First-principles data

compound & case & method & remark & result \\
\hline
Si(100)-(2×1):H with one H bonded to each Si of every dimer & band of the Hf-N stretch of N bonded to two C and Hf (mixed with the rock of CH3 bonded to C; skeletal bend at N bonded to two C and Hf; one mode per cell) at the reacting site after the step Si-H* + Hf(NEt2)4 → Si-Hf(NEt2)3* + HNEt2, cell area 1.2 nm² & PBEsol & the product may have lower forms & mean bond length ⟨r⟩ of the stretching bonds 2.008 Å \\
α-cristobalite SiO2(101) with a single-silanol density of 4.9 nm⁻² & band of the O-C stretch of CH2 bonded to C and O (mixed with the rock of CH3 bonded to C; the 2nd highest in wavenumber of 3 such; one mode per cell) at the reacting site after the step O-H* + Hf(OEt)4 → O-Hf(OEt)3* + EtOH, cell area 1.6 nm² & rev-vdW-DF2 & the product may have lower forms & mean bond length ⟨r⟩ of the stretching bonds 1.421 Å \\
AlN(10-10) slab with a single H adsorbed on every top-layer N and a single NH2 on every top-layer Al & band of the symmetric Hf-N stretch of NH2 bonded to Hf (one mode per cell) at the reacting site before the step N-H* + N-Hf(NH2)3* → (N)2Hf(NH2)2* + NH3 (earlier: HfCl4 binds at N-H and loses Cl as HCl, then NH3 replaces the grafted group's Cl with NH2, releasing HCl (three times)), cell area 0.9 nm² & r2SCAN+rVV10 & - & mean bond length ⟨r⟩ of the stretching bonds 2.062 Å; Cartesian spring constant between the bonded atoms along the internuclear axis 16.0 eV/Å²; weight of the assigned motion in the band 71 % \\
bare Rh(111) & band of the C-H stretch of CH3 bonded to two Rh (the higher in wavenumber of 2 such; one mode per cell) at the reacting site after the step OMe* → O* + CH3* (earlier: OMe is adsorbed alone), 1.0 nm² cell & r2SCAN+rVV10 & the product may have lower forms & mean bond length ⟨r⟩ of the stretching bonds 1.095 Å; Cartesian spring constant between the bonded atoms along the internuclear axis 29.9 eV/Å² \\
pristine Cu(111) slab & band of the antisymmetric C-H stretch of CH3 bonded to N (2 modes per cell) at the reacting site after the step SiMe3(NMe2) → SiMe3* + NMe2*, cell area 0.9 nm² & r2SCAN+rVV10 & the product may have lower forms & mean bond length ⟨r⟩ of the stretching bonds 1.100 Å; Cartesian spring constant between the bonded atoms along the internuclear axis 27.7 eV/Å² \\
Ru(0001), with a quarter layer of O in hcp hollows (2×2) & band of the symmetric W-F stretch of F bonded to W (one mode per cell) at the reacting site after the step WF6 → WF5* + F*, 1.0 nm² cell & PBEsol & the product may have lower forms & mean bond length ⟨r⟩ of the stretching bonds 1.837 Å \\
NH2/NH-terminated β-Si3N4(0001) (6.0 NH2 nm⁻², 6.0 NH nm⁻²) & band of the N-H stretch of hydrogen-bonded NH2 bonded to Si (the higher in wavenumber of 2 such; one mode per cell) at the reacting site before the step N-Hf(NH2)(NMe2)2* + NH3 → N-Hf(NH2)2(NMe2)* + HNMe2 (earlier: Hf(NMe2)4 binds at N-H and loses NMe2 as HNMe2, then NH3 replaces the grafted group's NMe2 with NH2, releasing HNMe2), cell area 1.5 nm² & r2SCAN+rVV10 & - & mean bond length ⟨r⟩ of the stretching bonds 1.011 Å; Cartesian spring constant between the bonded atoms along the internuclear axis 41.5 eV/Å²; hydrogen-to-nitrogen distance in the hydrogen bond 2.16 Å \\
amorphous InGaZnO4 surface carrying 6.9 × 10¹⁴ OH/cm² & band of the Ga-O stretch of OH bonded to Ga (the lower in wavenumber of 2 such; one mode per cell) at the reacting site before the step O-H* + Si(OEt)4 → O-Si(OEt)3* + EtOH, cell area 1.2 nm² & rev-vdW-DF2 & one small patch, and a learned potential made the glass & mean bond length ⟨r⟩ of the stretching bonds 1.840 Å \\
pristine Mo(110) slab & band of the symmetric Mo-N stretch of N bonded to two C and two Mo (mixed with the motion of the slab's own bonds; one mode per cell) at the reacting site after the step SiMe3(NMe2) → SiMe3* + NMe2*, cell area 1.1 nm² & r2SCAN+rVV10 & the product may have lower forms & mean bond length ⟨r⟩ of the stretching bonds 2.214 Å; Cartesian spring constant between the bonded atoms along the internuclear axis 5.2 eV/Å²; weight of the assigned motion in the band 42 % \\
bare (110) surface of GaAs & band of the antisymmetric N-C stretch of CH3 bonded to N (one mode per cell) at the reacting site after the step SiMe3(NMe2) → SiMe3* + NMe2*, cell area 1.4 nm² & PBEsol & the product may have lower forms & mean bond length ⟨r⟩ of the stretching bonds 1.438 Å \\
Si0.5Ge0.5(100)-(2×1), with one H on each dimer atom & band of the antisymmetric C-H stretch of CH2 bonded to C and N (one mode per cell) at the reacting site after the step Si-H* + Hf(NEtMe)4 → Si-Hf(NEtMe)3* + HNEtMe, 1.2 nm² cell & rev-vdW-DF2 & one random arrangement of the alloy; the product may have lower forms & mean bond length ⟨r⟩ of the stretching bonds 1.113 Å \\
hydroxylated m-HfO2(-111) surface (OH coverage: 2.3 nm⁻² terminal, 2.3 nm⁻² bridging) & band of the Si-O stretch of O bonded to Hf and Si (one mode per cell) at the reacting site after the step O-H* + Si2Cl6 → O-Si(SiCl3)Cl2* + HCl (SiCl3 = trichlorosilyl), cell area 1.3 nm² & PBEsol & the product may have lower forms & mean bond length ⟨r⟩ of the stretching bonds 1.653 Å \\